formula, space group, functional, ratio of coherence conductivity κc to total lattice thermal conductivity κL at 300 K (BTE with the r2SCAN functional) [%], "ratio of κL in the most conductive direction to that in the least conductive at 300 K (Boltzmann transport, r²SCAN)", "worst-direction phonon thermal conductivity kph at 300 K (Boltzmann transport, r2SCAN) [W/(m K)]", r2SCAN BTE mode-averaged phonon linewidth normalized by frequency at 300 K [%], average lattice thermal conductivity at 300 K (r2SCAN) [W/(m K)]
CuZn3InS5, P1, Boltzmann equation in r²SCAN, 1.75, 1.15, 11.18, 1.91, 11.9